DFT results

According to WC, MnAu2Ga [Pmmm, no. 47] has a density of states within about 0.4 eV of the Fermi level of 0.494 states/eV per atom and a largest spin moment on one atom of 3.562 μB.